DFT results

1. VB<sub>3</sub> (space group R-3m), neutral B-site vacancy (4-fold site), 32-site supercell, μ_V at the V-rich limit: mBEEF (remark: doubtful: it includes the strain energy of another functional's geometry) E<sub>f</sub> 1.50 eV
2. V10Mo (space group C2/m), (001) surface, 5.6 Å film: HISS (remark: doubtful: it includes the strain energy of another functional's geometry) surface energy per unit area 3.10 J/m²
3. CrTi<sub>4</sub>CN<sub>4</sub> (space group C2/m), neutral Ti-site vacancy (next to 1 C and 5 N), supercell size: 30 atoms: HSE06 (remark: not the ground state; doubtful: the average over energy may be far from the value at the Fermi level itself, and can even change the other way) N(E) within ~0.4 eV of E<sub>F</sub> 0.185 states/eV per atom
4. IrNbTaTi(110) surface (space group F-43m), t<sub>film</sub> = 11.2 Å: BLYP N(E) within ~0.2 eV of E<sub>F</sub> 0.974 states/eV per atom
5. BeZn3Se4 (space group R3m), (11-20) surface, 3.9 Å film: HSE06 computed band gap 3.74 eV
6. WNi3 (space group Pm-3n): AM05 (remark: doubtful: it includes the strain energy of another functional's geometry) heat of formation -0.07 eV/atom
7. Rh<sub>2</sub>Cr (space group P-62m): HSE06 (remark: doubtful: it includes the strain energy of another functional's geometry) heat of formation 0.30 eV/atom
8. RhIr<sub>2</sub>Cr (space group I4/mmm), neutral Ir-site vacancy, 32-atom simulation cell, with respect to the elemental phases: PBEsol E<sub>f</sub> 2.79 eV
9. Ga<sub>4</sub>In<sub>4</sub>As<sub>3</sub>Sb<sub>5</sub> (space group P1): HSE06 computed gap between the highest occupied and lowest unoccupied levels 0.190 eV
10. IrRu<sub>2</sub>Sc<sub>3</sub>(10-10) surface (space group P-3m1), t<sub>film</sub> = 11.7 Å: PBEsol N(E) within ~0.2 eV of E<sub>F</sub> 0.609 states/eV per atom
11. TiWNiCu (space group P4mm), Pt substituting for Cu, 1 in 8: PBEsol N(E) within ~0.4 eV of E<sub>F</sub> 0.903 states/eV per atom, highest spin magnetic moment among all atomic sites 0.000 μB
12. CdCaBaPAs(010) surface (space group Cmc2<sub>1</sub>), t<sub>film</sub> = 8.6 Å: PET-MAD-S 1.6+D3(BJ) (machine-learned potential) surface energy per unit area 0.88 J/m²
13. magnesium orthogermanate (Mg<sub>2</sub>GeO<sub>4</sub>) (space group Fddd): HSE06 heat of formation -2.30 eV/atom
14. MgCa<sub>3</sub>O<sub>12</sub> (space group C2): PBEsol+D3(BJ) (remark: doubtful: it includes the strain energy of another functional's geometry) heat of formation -1.60 eV/atom
15. MoW<sub>4</sub>Ta (space group P2<sub>1</sub>/m), neutral W-on-Ta antisite, supercell size: 24 atoms: PBEsol N(E) within ~0.4 eV of E<sub>F</sub> 0.431 states/eV per atom
16. manganese selenide (MnSe) (space group Amm2): r²SCAN lattice parameter a 3.776 angstrom, lattice constant b 11.57 angstrom, cell length c 6.537 angstrom